DFT results

1. MoSSe [P6_3mc], free-standing 2D crystal, N = 3 layers: PBE+D3(BJ) cleavage energy E_cl 0.6 J/m2
2. ordered Ga0.75Al0.25As [P3m1]: r2SCAN lattice constant a 3.997 Å, c 13.17 Å, volumetric mass density 4.881 g/cm3, mean nearest-neighbour (NN) spacing 2.452 Å, shortest interatomic distance 2.449 Å
3. FeCo2Ni2, (100) thin film, thickness ≈ 11 Å, indices referred to the ordered cell, Cu substituted for the outermost Co: PBEsol net magnetic moment μ 1.2 μ_B/atom
4. NbWS4 [P-6m2], Ta_Nb, 1 out of 4: PBE+D3(BJ) energy of substitution 0.0 eV
5. tetragonal ZrO2, (100)-oriented surface, 9.0 Å thick film: PBEsol calculated energy gap 3.0 eV [measured: bulk ZrO2 (tetragonal, P42/nmc): band gap = 5.8 eV]
6. SnPtTe4 [C2/m]: PBEsol atomic volume 27 Å^3/atom
7. ordered CsMgBr0.5ClI1.5 [Pm]: PBEsol volumetric mass density 3.994 g/cm3, mean nearest-neighbour (NN) spacing 2.873 Å, lattice constant a 7.770 Å, b 6.587 Å, c 7.772 Å, conventional-cell β 117.9 deg
8. ordered Si0.5Ge0.25Sn0.25 [Pmm2], Sn_i⁰, 32-atom supercell: PBEsol calculated HOMO-LUMO energy gap ΔE_HL 0.000 eV
9. cubic Heusler Mn3Ga, (110)-oriented surface, 4.0 Å thick film: PBEsol (remark: not the ground state; doubtful) work function Φ 4.8 eV
10. CuSe [P6_3/mmc], (10-10)-oriented surface, 6.7 Å thick film: PBE E_surf 0.3 J/m2
11. InGaTe2 [R-3m], (11-20) surface, 8.3 Å film: MS2 (remark: doubtful: it includes the strain energy of another functional's geometry) E_surf 0.3 J/m2
12. Mg3ZnCd6In6 [P1]: PBEsol atomic volume 22 Å^3/atom
13. BiSbSe2Te [R-3m], free-standing 2D crystal, N = 3 layers: rVV10 calculated energy gap 0.4 eV [measured: bulk BiSbSe2Te (phase not stated): band gap = 0.3 eV (single crystal, approximate, bulk gap of topological insulator)]
14. CoAsP [P21], (100) surface, 5.2 Å film: PET-OMat-S (machine-learned potential) E_surf 0.8 J/m2
15. CdSnAs2 [R-3m], (11-20)-oriented surface, 4.0 Å thick film: LDA E_vac − E_VBM 5.4 eV
16. ordered PdSi0.75Ge0.25 [R3]: PBE atomic volume 15 Å^3/atom
17. CuPt-ordered In0.5Ga0.5P: PET-OMAD-S+D3(BJ) (machine-learned potential) E_f -0.2 eV/atom
18. ordered Al1.5In0.5CO [P3m1]: SevenNet-0 (machine-learned potential) G_H 49.73 GPa, Hill-averaged Young's modulus 132.9 GPa, C11 212.0 GPa, C12 126.2 GPa, C13 86.02 GPa, C33 205.6 GPa
19. In4N3Br2Cl [Cm]: PBEsol volumetric mass density 5.342 g/cm3, mean nearest-neighbour (NN) spacing 2.246 Å, lattice constant a 14.48 Å, b 3.798 Å, c 8.122 Å, conventional-cell β 104.2 deg
20. Ni2B [I4/mcm], (101)-oriented surface, 6.4 Å thick film: PBEsol work function Φ 5.0 eV
21. 4H-ZnS, In_Zn (site 1 of 2), doped with 6.25% indium: PBE lattice constant a 3.881 Å, c 12.75 Å, average distance from the dopant site to its 4 nearest neighbors 2.597 Å, ΔV_atom/V_atom 3.037 %
22. MoSe2, vanadium replacing Mo in a sheet, doped with 8.33% vanadium: LDA work function Φ 5.5 eV
23. TaAs2 [C2/m], (110)-oriented surface, 9.5 Å thick film: HSE06 calculated energy gap 0.0 eV
24. Au [Fm-3m], (111) surface, 7.2 Å film: PBE work function Φ 5.2 eV [measured: work function = 5.33 eV (single crystal, (111) face, recommended from several methods)]